{"compound": "CN₄Ti₄V", "space_group": "No. 71", "system": "biaxially strained by +0.8% in the (001) plane", "method": "MACE-MPA-0 (machine-learned potential)", "strain energy [meV/atom]": 2.145, "average in-plane normal stress (+ tensile, − compressive) [GPa]": 4.496}